First-principles data

transition-state theory on optB88-vdW//r2SCAN+rVV10 run on a-SiO₂ with a surface OH coverage of 4.1 per nm², tricarbonyl(trimethylenemethane)ruthenium adsorbed on a full inhibitor layer of benzoic acid (bound by PhCOOH + OH* → C7H5O2* + H2O; 3.4 per nm²), 1.45 nm² cell (remark: not checked against measurements; one patch of a glass that a learned potential made; the slab has a lower form; with estimated vibrations) finished: Arrhenius activation energy of molecular desorption at 250 °C = 0.68 eV, log10(k_des/s⁻¹) for molecular desorption at 150 °C = 9.5, log10(k_des/s⁻¹) for molecular desorption at 250 °C = 11.0, log10(k_des/s⁻¹) for molecular desorption at 350 °C = 12.1
transition-state theory on HSE06-D3(BJ)//r2SCAN+rVV10 run on amorphous MoO3 with 4.1 OH per nm² (a model of molybdenum's native oxide), carrying the product of Ru(dmbd)(CO)3 → Ru(dmbd)(CO)2* + CO, reaction Ru(dmbd)(CO)2* + H2 → RuH(CO)2(dmbd·H)*, 1.46 nm² cell, gas at 10 Pa (remark: not checked against measurements; from a constrained structure, not a true saddle; its electronic state is in doubt; one patch of a glass that a learned potential made; the precursor's own reaction is doubtful; with estimated vibrations) finished: common logarithm of the forward reaction rate coefficient (per second, from the adsorbed state) at 250 °C = 6.3